First-principles data

When the reaction HfH3* + F* + SiH4(g) → HfH4* + SiH3F(g) at a top Hf atom (originally bonded to 6 F) on amorphous HfOF<sub>2</sub> (cell area 1.39 nm²) is calculated with RPBE//r²SCAN+rVV10 (remark: not checked against measurements; one site of one small amorphous model), the ΔE<sub>rxn</sub> for the ligand-uptake step is 0.58 eV.